DFT results

[DFT-r2SCAN] low-density amorphous InGaZnO₄ (5.24 g/cm³), O atom (bonded to 3 In and 1 Ga; 2.68 Å from the defect) at an O vacancy holding two H (charge +2; as one H on metal and a hydroxyl; the missing O was bonded to 2 In and 1 Ga; nearest metals Ga at 1.8 Å, In at 2.3 Å, In at 2.4 Å, Ga at 3.2 Å and In at 3.4 Å) (remark: not checked against measurements; a learned potential made the glass; without the cell's charged background, about 0.2 eV higher per unit of positive charge; with the core hole its sign may differ): O 1s XPS binding energy shift (initial-state approximation) referenced to the mean of all O sites in the defect-free film = 0.64 eV, initial-state O 1s core-level binding energy shift relative to the same atom in the defect-free structure = 0.53 eV
[r2SCAN + Boltzmann transport with a constant mean free path] NaAlGe (space group P4/nmm), r2SCAN structure (remark: this method missed its lab check; so anisotropic that a polycrystal's value can lie far from the mean): apparent carrier concentration from the magnitude of the mean Hall coefficient at 295 K = 0.0320 ×10²² cm⁻³, Hall mobility μH at 295 K per nanometer of mean free path = 19.0 cm² V⁻¹ s⁻¹
[r2SCAN with HSE06 band edges] monoclinic HfO2 (space group P21/c), Mo on Hf's site, in the growth that favours it most, with chemical potentials relative to the elements of 0 eV for Mo and -5.07 eV for Hf (remark: not checked against measurements): ΔEf(q = -4) with the Fermi energy at the VBM = 21.18 eV, formation energy (EF = Eg/2) = 0.74 eV
[DFT-r2SCAN] Os (space group P6₃/mmc), freestanding 0.87-nm-diameter nanowire oriented along the [101̄0] direction, 20 atoms per unit cell, T = 300 K, transport along the wire axis (remark: not checked against measurements; magnetic here, unlike the bulk, perhaps spuriously; functionals differ widely on its moments): ballistic conductance Gb = 5.24 G₀, ballistic electrical conductance divided by cross-section area = 0.686 ×10¹⁵ S/m², (G_bal/A)/(G_bal/A)_bulk = 0.610, (σ/τ)/(σ/τ)_bulk at equal constant τ = 0.211, max(Gup, G_down)/G_total in the ballistic limit = 50 %
[r2SCAN+rVV10] AlMe3 on F-terminated Si(100)-(2×1) with one F per dimer atom, coverage 0.85 per nm², reacted: split into AlC2H6F (with F from the surface, on F) and CH3 (on Si), 1 Al-C bond opened (remark: not checked against measurements; counts from the monomer, though the vapour can be largely dimers; other products may be lower): reactive adsorption energy relative to the gas-phase molecule (negative = exothermic) = -2.27 eV
[scalar-relativistic CCSD(T)] single gas-phase pair of neutral Li and W atoms, lowest-lying state found, measured from the free-atom dissociation limit (remark: not checked against measurements; lacks spin-orbit coupling, which matters here): potential energy of interaction with the atoms 1.3 Å apart = 8.130 eV, potential energy of interaction with the atoms 1.4 Å apart = 5.628 eV, potential energy of interaction with the atoms 1.5 Å apart = 4.168 eV, potential energy of interaction with the atoms 1.8 Å apart = 0.562 eV, potential energy of interaction with the atoms 2 Å apart = -0.631 eV
[scalar-relativistic ωB97M-V] single gas-phase pair of neutral Mo and Tc atoms, lowest-lying state found, classical elastic scattering, repulsive part of the interaction, vs. relative kinetic energy (remark: not checked against measurements): diffusion cross section at 100 eV = 4.33 Å², diffusion cross section at 300 eV = 2.95 Å², diffusion cross section at 1000 eV = 1.75 Å², diffusion cross section at 3000 eV = 0.929 Å²
[rev-vdW-DF2] one Bi atom on defect-free freestanding single-layer 1H-TaS₂, adsorption site, 48-atom periodic sheet: work function on the adatom side of the sheet = 5.13 eV
[DFT-HSE06] beta-Si₃N₄, pair made of a vacant N site and antisite Si on the N sublattice, on N bonded to 3 Si at 1.73 Å on average and N bonded to 3 Si at 1.74 Å on average, magnetization 0 μB per cell at charge +2 and 1 μB per cell at charge +1, not the lowest-energy form at charge +1: (2+/+) double donor level above the valence band = 2.82 eV, (2+/+) double donor level below the conduction band = 2.94 eV
[HSE06-D3(BJ)//r2SCAN+rVV10] H/Si₀.₅Ge₀.₅(100)-(2×1) at a coverage of one H on each dimer atom, etch step (*Si)2SiF2 + HF(g) + H2O(g) → (*Si)SiF3 + *SiH + H2O(g) (HF breaking the Si-Si back bond, with H2O as the proton's relay; once the site has reacted with 1 HF), Si site with initial bond lengths Si–F 1.60 and 1.61 Å, Si–Si 2.34 and 2.35 Å, cleavage of the 2.35 Å bond, 1.22 nm² surface cell (remark: r2SCAN+rVV10 missed its lab check on barriers; one random arrangement of the alloy): E_act (adsorbed reactants → TS) = 1.38 eV, energy of the transition state with respect to the infinitely separated reactants = 0.61 eV, Ea,rev (from adsorbed products) = 1.80 eV
[HSE06 ΔSCF] HfO₂ (monoclinic, (001) orientation) on SiO₂ (amorphous), Hf atom (bonded to 7 O at 2.04 to 2.21 Å; 3.4 Å from the defect's centre; 4.1 Å into the monoclinic HfO2 from the interface) at interstitial H (charge +1; 4.8 Å into the monoclinic HfO2 from the interface) in a stack (remark: atoms' shifts narrowly missed their lab check; one small model of the interface; the frozen core made Hf's shifts 21% too large in test molecules): ΔBE of Hf 4f (reference: mean line inside monoclinic HfO₂, defect absent) = 0.18 eV
[RPBE + transition-state theory with r2SCAN vibrations] HfSi (space group Pnma), Si on Hf's site paired with one Hf vacancy (remark: the same calculation in r2SCAN missed its lab check on diffusion in compounds; a lower path may exist): base-10 logarithm of the a-axis defect diffusivity in cm²/s at 300 °C = -32.6